DFT results

r2SCAN+D3(BJ) predicts that ordered InSe0.75S0.25 (P3m1, No. 156) (sheared by +4.5% between the [11-20] and [0001] axes) has an E_strained − E_unstrained of 1.493 meV atom⁻¹ and a shear stress component of 0.344 GPa.

SevenNet-0 (machine-learned potential) gives BC2P (P2221) (-3.6% uniaxial strain along [100], other dimensions held) (remark: doubtful: it relaxed to a cell whose proportions differ from the given one's by over 8%) an E_strained − E_unstrained of 12.55 meV atom⁻¹ and a uniaxial stress (+ tensile, − compressive) of -13.76 GPa.

PET-OMat-S+D3(BJ) (machine-learned potential) gives fluorite cadmium(II) fluoride (under biaxial strain of +2.4% in the (111) plane, other dimensions fixed) an E_strained − E_unstrained of 9.107 meV atom⁻¹ and an avg. in-plane stress (+ = tension) of 4.284 GPa.

CHGNet 0.3.0 (machine-learned potential) predicts that YSc2N3 (P-3m1, No. 164) (+2% biaxial strain parallel to (10-10)) has an E_strained − E_unstrained of 8.051 meV atom⁻¹ and an avg. in-plane stress (+ = tension) of 5.176 GPa.

DFT-LDA predicts that gallium antimonide (+1.6% biaxial strain parallel to (110)) has an E_strained − E_unstrained of 4.630 meV atom⁻¹ and an avg. in-plane stress (+ = tension) of 1.744 GPa.

DFT (PBEsol) predicts that Ga5AlP6 (P3m1, No. 156) (sheared by +2.25% between the [0001] and [1-100] axes) has an E_strained − E_unstrained of 1.452 meV atom⁻¹ and a shear stress component of 1.016 GPa.

PET-OMat-S (machine-learned potential) predicts that Ge3Si (P-4m2) (+4.5% shear strain between [100] and [001]) has an E_strained − E_unstrained of 8.735 meV atom⁻¹ and a shear stress component of 2.659 GPa.

DFT (PBE) predicts that In4Al4P4Sb3As (R3m, No. 160) (-1% biaxial strain parallel to (0001)) has an E_strained − E_unstrained of 2.141 meV atom⁻¹ and an avg. in-plane stress (+ = tension) of -1.273 GPa.

SevenNet-0 (machine-learned potential) predicts that polarite (BiPd) (+1.5% [100] uniaxial strain, lateral dimensions fixed) has an E_strained − E_unstrained of 1.707 meV atom⁻¹ and a uniaxial stress (+ tensile, − compressive) of 1.608 GPa.

MACE-MPA-0 (machine-learned potential) gives Pb4SSe2Te (Cm) (-1.5% biaxial strain in the (100) plane) an E_strained − E_unstrained of 2.491 meV atom⁻¹ and an avg. in-plane stress (+ = tension) of -0.869 GPa.

r2SCAN meta-GGA predicts that rutile TiO2 (P42/mnm) (+0.5% biaxial strain in the (001) plane) has an E_strained − E_unstrained of 0.617 meV atom⁻¹ and an avg. in-plane stress (+ = tension) of 1.881 GPa.

PET-OMAD-S (machine-learned potential) gives NbWSi4 (Amm2, No. 38) (+1.2% biaxial strain parallel to (010)) an E_strained − E_unstrained of 3.970 meV atom⁻¹ and an avg. in-plane stress (+ = tension) of 3.669 GPa.

r2SCAN meta-GGA gives ordered Hf0.5Zr0.5 (P-6m2, No. 187) (-3% biaxial strain parallel to (0001)) (remark: doubtful) an E_strained − E_unstrained of 25.93 meV atom⁻¹.

rigid-ion Morse (force field) gives Mg6ZnO7 (R-3m, No. 166) (under biaxial strain of +1% in the (11-20) plane, other dimensions fixed) an E_strained − E_unstrained of 2.357 meV atom⁻¹ and an avg. in-plane stress (+ = tension) of 3.894 GPa.

MACE-MPA-0+D3(BJ) (machine-learned potential) gives InGaP2 (Pmn21) (-2% uniaxial strain along [100]) an E_strained − E_unstrained of 2.785 meV atom⁻¹ and a uniaxial stress (+ tensile, − compressive) of -1.953 GPa.

MACE-MPA-0 (machine-learned potential) predicts that InGaS3 (R-3, No. 148) (uniaxial strain ε = -0.75% along [0001]) has an E_strained − E_unstrained of 0.366 meV atom⁻¹ and a uniaxial stress (+ tensile, − compressive) of -0.756 GPa.

CHGNet 0.3.0 (machine-learned potential) predicts that CdNi3O4 (Pm-3m, No. 221) (+1% [111] uniaxial strain, lateral dimensions fixed) has an E_strained − E_unstrained of 0.860 meV atom⁻¹ and a uniaxial stress (+ tensile, − compressive) of 2.653 GPa.

r2SCAN meta-GGA gives 2H delafossite silver cobalt oxide (under biaxial strain of +2.25% in the (0001) plane, other dimensions fixed) an E_strained − E_unstrained of 13.63 meV atom⁻¹ and an avg. in-plane stress (+ = tension) of 8.466 GPa.

PET-OMat-S (machine-learned potential) gives CaPbPt3O8 (R3m, No. 160) (uniaxial strain ε = -1.5% along [11-20]) an E_strained − E_unstrained of 1.282 meV atom⁻¹ and a uniaxial stress (+ tensile, − compressive) of -1.957 GPa.

DFT (PBE) gives In4S3Se3 (R32) (-2.4% biaxial strain in the (10-10) plane) an E_strained − E_unstrained of 7.304 meV atom⁻¹ and an avg. in-plane stress (+ = tension) of -1.942 GPa.

PET-MAD-S 1.6 (machine-learned potential) predicts that TiNb5W2C4 (Pm, No. 6) (uniaxial strain ε = +0.8% along [001]) has an E_strained − E_unstrained of 0.712 meV atom⁻¹ and a uniaxial stress (+ tensile, − compressive) of 2.204 GPa.

PET-OMAD-S+D3(BJ) (machine-learned potential) gives Sr2ZnN2 (I4/mmm, No. 139) (under biaxial strain of +2% in the (100) plane, other dimensions fixed) an E_strained − E_unstrained of 8.263 meV atom⁻¹ and an avg. in-plane stress (+ = tension) of 3.512 GPa.

MACE-MPA-0 (machine-learned potential) gives sulvanite Cu3NbS4 (P-43m) (+2% uniaxial strain along [001], other dimensions held) an E_strained − E_unstrained of 2.287 meV atom⁻¹ and a uniaxial stress (+ tensile, − compressive) of 1.674 GPa.

r2SCAN meta-GGA predicts that SnPb2SiGe4 (Amm2, No. 38) (+0.75% biaxial strain parallel to (010)) has an E_strained − E_unstrained of 1.008 meV atom⁻¹ and an avg. in-plane stress (+ = tension) of 0.784 GPa.

DFT-LDA gives PbZnSSe (P3m1) (+3% uniaxial strain along [0001]) an E_strained − E_unstrained of 1.038 meV atom⁻¹ and a uniaxial stress (+ tensile, − compressive) of 0.437 GPa.

r2SCAN meta-GGA gives W2MoO9 (Cmmm) (-0.75% biaxial strain in the (001) plane) an E_strained − E_unstrained of 2.834 meV atom⁻¹ and an avg. in-plane stress (+ = tension) of -3.690 GPa.

rev-vdW-DF2 gives cubic perovskite strontium stannate (+2% [001] uniaxial strain, lateral dimensions fixed) an E_strained − E_unstrained of 4.340 meV atom⁻¹ and a uniaxial stress (+ tensile, − compressive) of 4.804 GPa.

r2SCAN meta-GGA gives Cd3MgZn2O6 (P31m, No. 157) (+1% [11-20] uniaxial strain, lateral dimensions fixed) an E_strained − E_unstrained of 0.636 meV atom⁻¹ and a uniaxial stress (+ tensile, − compressive) of 1.449 GPa.

DFT-LDA predicts that ordered In0.4Ga0.6As (Imm2, No. 44) (-1.6% biaxial strain parallel to (001)) has an E_strained − E_unstrained of 4.055 meV atom⁻¹ and an avg. in-plane stress (+ = tension) of -1.710 GPa.

MACE-MPA-0 (machine-learned potential) gives W4FeNiB4 (C2/m) (+3% biaxial strain in the (100) plane, other dimensions held) an E_strained − E_unstrained of 44.85 meV atom⁻¹ and an avg. in-plane stress (+ = tension) of 21.01 GPa.

CHGNet 0.3.0 (machine-learned potential) predicts that ordered Ta0.5Nb0.5N (C2/m, No. 12) (uniaxial strain ε = -2.4% along [100]) has an E_strained − E_unstrained of 1.291 meV atom⁻¹ and a uniaxial stress (+ tensile, − compressive) of -1.570 GPa.

r2SCAN meta-GGA gives Sr2MgWO6 (I4/m) (+1% uniaxial strain along [001]) an E_strained − E_unstrained of 0.660 meV atom⁻¹ and a uniaxial stress (+ tensile, − compressive) of 1.898 GPa.